Simulation summary

| Crystal | Symmetry | Case | Functional | Remark | Substitutional energy [eV] |
|---|---|---|---|---|---|
| MnSn2 | #140 | Sn-site Lu, substitution level 1/16 | r2SCAN+rVV10 | doubtful | -1.14 |
| Al3Pt2 | #164 | Pt-site Bi, substitution level 1/12 | vdW-DF3-opt1 | doubtful: it includes the strain energy of another functional's geometry | 5.09 |
| PtSiTi | #62 | Ti-site Zr, substitution level 1/8 | AM05 | doubtful: it includes the strain energy of another functional's geometry | -0.34 |
| CdMgO6Zn4 | #143 | Zn-site Al (site 1 of 2), substitution level 1/12 | DFT (PBEsol) | - | -3.07 |
| NaCl-type CdS | - | Cd-site As, substitution level 1/27 | hybrid DFT (HSE06) | doubtful: it includes the strain energy of another functional's geometry | 1.69 |
| NbS4W | #187 | Nb-site Re, substitution level 1/4 | DFT (r2SCAN) | doubtful: it includes the strain energy of another functional's geometry | 0.67 |
| InLa4Rh | #15 | In-site Cd, substitution level 1/4 | mBEEF | doubtful: it includes the strain energy of another functional's geometry | 0.60 |
| O4SiZn2-II | - | Si-site C, substitution level 1/8 | DFT (PBEsol) | - | 5.48 |
| fluorite-type Al2Pt | - | Al-site Pd, substitution level 1/16 | DFT (r2SCAN) | doubtful | 1.13 |
| InSe3Y | #156 | Se-site Sb (next to 1 In), substitution level 1/27 | N12 | doubtful: it includes the strain energy of another functional's geometry | 2.59 |
| C2CoLa | #38 | Co-site Rh, substitution level 1/8 | DFT-LDA | doubtful: it includes the strain energy of another functional's geometry | 0.12 |
| CoGeNi3Si3 | #25 | Ni-site Ag (10-fold site), substitution level 1/12 | MACE-MPA-0 (machine-learned potential) | - | 2.23 |
| L12 MnPt3 | Pm-3m | Pd substituting for Mn, 1 in 8 | r2SCAN+rVV10 | doubtful | 2.07 |
| MoSn2 | #140 | Sn-site Ge, substitution level 1/16 | AM05 | doubtful: it includes the strain energy of another functional's geometry | 0.16 |
| Ge5Te6 | C2/m | Sb substituting for Ge (site 2 of 3), 1 in 15 | PET-OMat-S (machine-learned potential) | doubtful: it includes the strain energy of another functional's geometry | -0.31 |
| FeS6Ta3 | #182 | Fe-site Mn, substitution level 1/4 | DFT (r2SCAN) | doubtful | -1.99 |
| Al5Rh4Ta | #123 | Al-site Zn (site 1 of 3), substitution level 1/20 | PET-OMat-S (machine-learned potential) | - | 0.96 |
| Cr3Ge | Pm-3n | Mn substituting for Ge, 1 in 8 | DFT-LDA | doubtful | 1.09 |
| Au4Ba2Ga3Sb | #115 | Sb-site Ge, substitution level 1/4 | DFT (r2SCAN) | - | 0.22 |
| M-YTaO4 | C2/c | Mo substituting for Y, 1 in 8 | optB88-vdW | doubtful: it includes the strain energy of another functional's geometry | 7.66 |
| P3Sr | #12 | P-site Sn (site 2 of 4), substitution level 1/24 | r2SCAN+SOC | doubtful | 0.87 |
| Ta2Nb10Sn3As | Pmmm | Mg substituting for Sn (next to 10 Nb and 2 Ta), 1 in 6 | DFT (r2SCAN) | - | 1.93 |
| Mo3Ta2W3 | #25 | Mo-site Ti (next to 4 Mo, 2 Ta and 2 W), substitution level 1/12 | DFT (r2SCAN) | - | -0.13 |
| Pd3S | #63 | Pd-site Ag (9-fold site), substitution level 1/24 | DFT (PBEsol) | - | 0.28 |
| LiNbO3-type ZnGeO3 | R3c | Na substituting for Zn, 1 in 8 | MACE-MPA-0 (machine-learned potential) | - | 0.48 |
| F6HgNaRb2 | #87 | Rb-site Ba, substitution level 1/6 | DFT (r2SCAN) | - | -5.79 |
| Pb3S2Se | #123 | Pb-site Al (next to 5 S and 1 Se), substitution level 1/12 | DFT-LDA | doubtful: it includes the strain energy of another functional's geometry | -0.28 |
| Bi2Cu2LaO4S2 | #12 | S-site B, substitution level 1/8 | HSE06+D3(BJ) | - | 2.61 |
| half-Heusler RhSbTh | - | Sb-site P, substitution level 1/8 | hybrid DFT (HSE06) | doubtful: it includes the strain energy of another functional's geometry | 0.52 |
| Cl2Rb | #139 | Cl-site F (6-fold site), substitution level 1/20 | DFT-LDA | doubtful: it includes the strain energy of another functional's geometry | -1.25 |
| GaIn2SeTe2 | #5 | Se-site Cl, substitution level 1/5 | r2SCAN+D3(BJ)-ATM+SOC | doubtful: it includes the strain energy of another functional's geometry | -0.45 |
| GeHfPd | #157 | Ge-site Sb (next to 6 Hf and 3 Pd), substitution level 1/9 | DFT (PBEsol) | - | 0.81 |